According to ωB97X-D3(BJ), the gas-phase insertion TaH3Cp2 + SiH2 → TaH2(SiH3)Cp2 has a S(products) − S(reactants) at 298 K and 1 bar of -155.0 J/(mol K) and a ΣZPE(products) − ΣZPE(reactants) of 18.0 kJ mol⁻¹.

At the r²SCAN on r²SCAN+rVV10 geometries level, a C atom (in C3NiO3; bonded to O and Ni; one of 3 alike) of the adsorbed product of the step Ni(CO)4 → Ni(CO)3* + CO on hydroxylated α-Al2O3(0001), with 15.3 bridging OH per nm² (coverage 0.73 per nm²) (remark: the product may have lower forms; less sure, as electrons probably drifted into a level that the hole pulls down) shows a C Bader charge (core-hole state, incl. hole charge) of 0.47 e and an adsorbate's uptake of Bader electrons in response to core ionisation (overstates the charge transfer) of 0.19.

According to rev-vdW-DF2, Ir(C2H4)2Cp adsorbed on Ir(211) precovered with 1.6 (Cp) per nm² (1.82 nm² cell) (remark: this method missed its lab check on clean surfaces) has a formation energy (against Ir(C2H4)2Cp(g)) of -2.96 eV and a ΔE<sub>ads</sub> relative to the clean surface (positive = weaker adsorption) of 1.96 eV.

According to B3LYP-D4/C-PCM, the second intermediate in the aqueous cleavage of the Si-N bond of Si(OH)-NH at a corner of the cage Si4(NH)6, whose other corners bear H (a cluster model of silicon nitride) by H3PO4 (3 further explicit waters, etchant at 1 mol/L, associative path; at this point: adduct) has a Si-N bond distance (bond to the leaving group) of 1.735 angstrom.

At the PBEsol level, diffusion of boron atoms along the Σ9 coincidence-site-lattice symmetric tilt boundary (221)[1-10] in fcc rhodium (remark: the same calculation in r2SCAN missed its lab check) shows an excess energy of B on a substitutional site over the most favorable B configuration there of 1.23 eV and an interstitial B energy relative to the most stable B site there of 0.00 eV.

According to r2SCAN, interstitial carbon near the 4H-SiC(0001)/Al<sub>2</sub>O<sub>3</sub> interface (0.7 Å into the amorphous Al2O3 from interface 1, the Si face, (0001), of 4H-SiC against Al2O3, bonded to 1 C + 3 Si at charge +2, bonded to 4 Si at charge -2) (remark: one site in one model; shallow levels aren't counted; includes a wider rearrangement of the stack; the defect moves or rebonds away from this site; its depth differs with its charge) has a stable charge state in the p-type limit (E<sub>F</sub> at the top of the 4H-SiC valence band) of 2 e and a stable charge state at the CBM of 4H-SiC of -2 e.

According to r²SCAN+rVV10//rev-vdW-DF2, SiH<sub>3</sub>N(CH<sub>3</sub>)<sub>2</sub> adsorbed on the Ni/Si-terminated (111) surface of NiSi precovered with Ni at 7.8 nm⁻² (lateral cell area: 1.16 nm²) (remark: the same calculation in rev-vdW-DF2 missed its lab check on clean surfaces; an adsorbed state may be short-lived; it may split as it lands) has an adsorption energy (negative values indicate binding) of -2.81 eV.

At the B3LYP-D4/C-PCM level, the second transition state in the aqueous cleavage of the Si-O bond of Si(OSiH3)(CH3)2-OSiH3 (a cluster model of a low-k organosilicate) by F⁻ (3 further explicit waters, etchant at 1 mol/L, associative path; at this point: Si-O breaks) shows a Si-O bond distance (bond to the leaving group) of 2.370 angstrom and a magnitude of the imaginary vibrational frequency of 123 1/cm.

At the r2SCAN level, a fluorine divacancy (V<sub>F</sub>–V<sub>F</sub>) in cubic calcium fluoride (lowest formation energy configuration for each q) (remark: not checked against measurements) shows a relaxation volume in charge state -1 with the Fermi level at the valence band maximum of 8.8 Å³ and a relaxation volume for q = -1, E<sub>F</sub> at the CBM of -2.0 Å³.

At the LAK on r²SCAN geometries level, a Zn atom (bonded to 4 O; 3.31 Å from the defect) at an O vacancy with one H 2.9 Å away (charge -1; as H on metal; the missing O was bonded to 4 Zn; the metals nearest to the vacant site are Zn at 1.5 Å, Zn at 1.6 Å, Zn at 1.8 Å, Zn at 2.3 Å and Zn at 3.2 Å) in a-InZnO (In:Zn = 1:2) (remark: such values missed their lab check; a learned potential made the glass; it may ionize in a larger cell; metals trap two of the electrons, and in HSE06 such forms are almost never as stable as charge +1) shows a zinc-67 quadrupolar coupling C_Q of 23.4 MHz.

At the r²SCAN+rVV10//rev-vdW-DF2 level, SiBr<sub>2</sub>CH<sub>3</sub>* → SiBrCH<sub>3</sub>* + Br* on the Si-terminated Mo<sub>5</sub>Si<sub>3</sub>(110) surface (remark: not checked against measurements) shows a reaction energy relative to isolated adsorbed species, without coadsorbate interactions of -0.99 eV.

According to r²SCAN molecular dynamics, the recoil ejection of C from the surface of bare 4H-SiC(11-20) (outward normal impulse on the carbon atom, bound to the surface via 4 silicon neighbors and recessed 1.56 Å from the highest atom, 1.07 nm² simulation cell at 0 K) (remark: not checked against measurements; it probably has to squeeze past another atom; a weaker kick sends it skimming sideways, and might free it in the end) has an E<sub>th</sub> for recoil ejection of 17.3 eV and a threshold recoil energy / frozen-atom removal energy of 1.46.

According to HSE06 on r²SCAN geometries, an O atom (bonded to 2 In and 1 Ga; 3.76 Å from the defect) at interstitial H (charge +1; as a hydroxyl; nearest metals Zn at 2.3 Å, In at 2.4 Å, In at 2.6 Å, In at 2.7 Å and In at 3.5 Å) in amorphous In-Ga-Zn-O (In:Ga:Zn = 3:2:1) (remark: such values missed their lab check; a learned potential made the glass) has a ¹⁷O quadrupole coupling C_Q (eQV_zz/h) of 5.53 MHz.

According to collision-limit rate theory on ωB97M-V//ωB97X-D3(BJ), the vapor-phase conversion of ScCl<sub>3</sub> and In(CH<sub>3</sub>)<sub>3</sub> into Sc(CH<sub>3</sub>)Cl<sub>2</sub> and In(CH<sub>3</sub>)<sub>2</sub>Cl by exchange of ligands (remark: not checked against measurements; no saddle was found, and the real rate may be far lower; the pair may be trapped as a complex) has a log10 P<sub>rxn</sub> per collision (upper limit, 100 °C, high-P limit) of -6.6, a log10 P<sub>rxn</sub> per collision (upper limit, 200 °C, high-P limit) of -5.0, a log10 P<sub>rxn</sub> per collision (upper limit, 300 °C, high-P limit) of -4.0 and a log10 P<sub>rxn</sub> per collision (upper limit, 400 °C, high-P limit) of -3.3.

According to RPBE on rescaled PBEsol geometries, the step running along the [010] direction on the (100) facet of cubic tungsten (space group Im-3m, no. 229) (vicinal model: unreconstructed (901), single-height steps, terrace width = 14.2 Å) (remark: the same calculation in r2SCAN+rVV10 missed its lab check; not converged with the slab's thickness or the k-mesh; the unreconstructed terrace may be unstable against steps) has an E<sub>step</sub> per period along the step of -103 meV and a step formation energy β per unit length of -32.2 meV/Å.

At the RPBE//rev-vdW-DF2 level, SiCl<sub>2</sub>* → SiCl* + Cl* on C-precovered, Si-terminated Mo<sub>3</sub>Si(110) (8.9 C/nm²) (lateral cell area: 1.35 nm²) (remark: the surface itself rearranges; an adsorbed state may be short-lived; the saddle has no imaginary mode on a rigid slab; may include a further rebuilding of the surface) shows a forward activation barrier from the adsorbed reactant of 0.31 eV.

According to PBE0-D4//rev-vdW-DF2, solid Ni(thd)2(C7H18N2) (C7H18N2 has SMILES CN(C)CCCN(C)C) (molecular crystal, P21/c, Z = 4 (primitive cell), ordered model of the disordered structure) (remark: the same calculation in rev-vdW-DF2 missed its lab check on differences between like compounds) has a sublimation energy excluding zero-point and thermal contributions of 121.8 kJ mol⁻¹, a Δ<sub>sub</sub>H at 298 K (approximated by static Δ<sub>sub</sub>E − 2RT) of 116.9 kJ mol⁻¹ and a D4 contribution to ΔE<sub>sub</sub> (static) of 148.4 kJ mol⁻¹.

At the HSE06 level, P-site Se in zinc-blende indium phosphide (space group F-43m, no. 216) (lowest formation energy configuration for each q) shows an isotropic elastic dipole in charge state +1 with the Fermi level at the VBM (positive for lattice expansion) of 3.8 eV.

According to HSE06, Al on Zr's site next to Ge on Zr's site in monoclinic ZrO2 (space group P21/c) (in its lowest form at each charge) (remark: not checked against measurements) has a lowest eigenvalue of the elastic dipole tensor in charge state -3, with the Fermi level at the VBM (positive for lattice expansion) of -5.3 eV, an elastic dipole tensor, middle principal component, q = -3, E<sub>F</sub> at VBM, positive if the defect expands the lattice of 2.5 eV and a largest principal value of the elastic dipole tensor in charge state -3 with the Fermi level at the VBM (positive for lattice expansion) of 18.5 eV.

According to HSE06 on r²SCAN+rVV10 geometries, zincblende Zn<sub>0.67</sub>Mg<sub>0.33</sub>O with 8.33% of the anion sites occupied by S (zero external stress, random alloy modelled by one Zn<sub>32</sub>Mg<sub>16</sub>O<sub>44</sub>S<sub>4</sub> SQS) (remark: not checked against measurements) has a valence band edge relative to the wurtzite VBM, with levels aligned at the anions of 0.19 eV and a CBO with respect to the wurtzite phase (anion-aligned, positive if higher than in wurtzite) of -0.14 eV.

According to ωB97X-D3(BJ), gaseous WCl5(OSiMe3) (name: pentachloro(trimethylsiloxo)tungsten) has a zero-point energy of 3.355 eV.

According to r²SCAN molecular dynamics, one impact of a neutral 15 eV Ar atom on initially clean buckled-dimer Si(100)-p(2×2) with 13.5 F atoms added per nm² (incident along the normal, aimed at a point 0.1 Å from the highest atom, which is F, on a line that passes 0.10 Å from F 1.0 Å above the top and 1.01 Å from Si 0.2 Å below the top, slab at 0 K, at the moment of the greatest force on the projectile) (remark: the total energy wasn't well conserved; one trajectory, not a mean) has an E<sub>k</sub>(projectile) of 6.22 eV.

According to HSE06, F on O's site next to interstitial H in cubic Y2O3 (space group Ia-3) (charge -1, spin 1/2, about C1 symmetry, nucleus: H with 4 Y at 2.30 to 2.43 Å, 1 F at 2.48 Å and 4 O at 2.55 to 2.63 Å, part of the defect, 4.5 Å from the atom with the most spin) has a ¹H HFC A<sub>xx</sub> (principal value of smallest magnitude) of -0.14 MHz, a middle principal ¹H HFC value by magnitude of -0.20 MHz and a ¹H principal hyperfine coupling constant (largest in magnitude) of 0.95 MHz.

According to r2SCAN, an O atom (bonded to 2 Ga and 1 Zn; to 3 Ga and 1 Zn without the defect; 3.59 Å from the defect) at an O vacancy (charge +2; the missing O was bonded to 2 Ga and 1 Zn; nearest metals Zn at 1.7 Å, Ga at 2.2 Å, Ga at 2.6 Å, Ga at 3.1 Å and Zn at 3.1 Å) in a-GaZnO (Ga:Zn = 2:1) (remark: such values missed their lab check; a learned potential made the glass; includes a lasting rearrangement of the glass) has a ¹⁷O quadrupole coupling C_Q (eQV_zz/h) of 5.19 MHz and a quadrupolar asymmetry parameter η<sub>Q</sub> of 0.20.

At the HSE06 level, Zn at an interstitial site in rhombohedral Bi<sub>3</sub>SbTe<sub>6</sub> (space group R-3m, no. 166) (chemically ordered alloy) shows a nearest-neighbour Zn–Te distance, charge state +2 of 2.57 angstrom and a nearest-neighbour Zn–Sb distance, charge state 0 of 2.63 angstrom.

At the r²SCAN on r²SCAN+rVV10 geometries level, reacted NbCl5 (split into Cl4Nb (on Hf and O) and Cl (on Hf)) on clean (-111)-oriented monoclinic HfO<sub>2</sub> surface (adsorption density 0.76 nm⁻²) (remark: other products may be lower) shows an adsorbate-induced VL shift vs. the surface before adsorption of 0.89 eV.

According to r2SCAN, vacancy-assisted Cu migration in hexagonal tantalum nitride (space group P-62m, no. 189) (substituting for Ta, as a complex with a vacant Ta site) has a net Bader charge of the Cu atom in the transition state of 0.45 e, a transition-state copper magnetic moment of 0.02 μB, a defect relaxation volume in the saddle-point configuration of 3.7 Å³ and a closest Cu-N contact in the saddle-point configuration of 1.91 angstrom.

According to PBEsol on HSE06 geometries, Mg on In's site next to Ti on In's site in bixbyite In2O3 (space group Ia-3) (charge +1, spin 1/2, on the In site with 6 O at a mean 2.18 Å and the In site with 6 O at a mean 2.19 Å, about C1 symmetry, nucleus: Mg with 6 O at 2.07 to 2.48 Å, part of the defect, 2.48 Å from the atom with the most spin) (remark: a lower, rearranged state exists; the isotropic part lacks core polarization) has an isotropic hyperfine constant a(²⁵Mg) of 0.61 MHz and an axial component b of the ²⁵Mg hyperfine tensor (A<sub>∥</sub> = A<sub>iso</sub> + 2b) of -0.13 MHz.

At the optB88-vdW//rev-vdW-DF2 level, the reaction Ni(CO)4* → Ni(CO)3* + CO* on Ni-terminated δ-Ni2Si(100) (axes b < a < c) precovered with 22.9 Ni per nm² (lateral cell area: 1.05 nm²) (remark: the same calculation in rev-vdW-DF2 missed its lab check on clean surfaces' barriers; it may split as it lands) shows a forward activation barrier from the adsorbed reactant of 0.01 eV.

At the harmonic transition-state theory on optB88-vdW//rev-vdW-DF2 level, the reaction CH2OH* → CHOH* + H* on Si/Ti-terminated C54-TiSi2(131) (axes a < b < c) (remark: the same calculation in rev-vdW-DF2 missed its lab check on barriers) shows a 200 °C forward rate constant, log10(k/s⁻¹) of 3.7, a 300 °C forward rate constant, log10(k/s⁻¹) of 5.3, a 400 °C forward rate constant, log10(k/s⁻¹) of 6.4 and a log10 of the backward rate constant in site⁻¹ s⁻¹ at 300 °C and unit coverages of 7.1.

According to rev-vdW-DF2//r²SCAN+rVV10, the reaction B(C2H5)3(g) → B(C2H5)2* + C2H5* (dissociative adsorption; B(C2H5)2 goes to the In adatom and C2H5 to the In rest atom) at an adatom and the nearest rest atom (bare In and bare In) on clean InN(0001) with a 2×2 In-adatom reconstruction (lateral cell area of 1.30 nm²) (remark: r2SCAN+rVV10 missed its lab check on barriers; its electronic state is in doubt; the path was followed in a higher electronic state) has a transition-state energy relative to the separated reactants of 0.59 eV.

At the LAK with a full core hole on r²SCAN geometries level, an O atom (of a hydroxyl; neighbours Zn at 2.10 Å (which has 4 O), In at 2.18 Å (6 O), In at 2.35 Å (5 O); H at 0.996 Å; 1.0 Å from the defect) at interstitial H (charge +1; as a hydroxyl; nearest metals Zn at 2.2 Å, Zn at 2.5 Å, In at 2.6 Å, In at 2.8 Å and In at 2.8 Å) in amorphous In-Ga-Zn-O (In:Ga:Zn = 1:1:2) (broadening width 1 eV, energies corrected to reproduce the experimental peak in ZnO) (remark: such values missed their lab check; a learned potential made the glass) shows an oxygen K-edge photoabsorption onset (defined by σ reaching 0.25 Mb) of 533.41 eV, a normalized first moment of the O K-edge XAS spectrum over 528–548 eV of 539.12 eV, an O K-edge XAS peak position (1st of 3 peaks) of 536.0 eV, an O K-edge absorption peak energy (2nd of 3 peaks) of 538.5 eV and an O K-edge XANES peak position (peak 3 of 3) of 546.1 eV.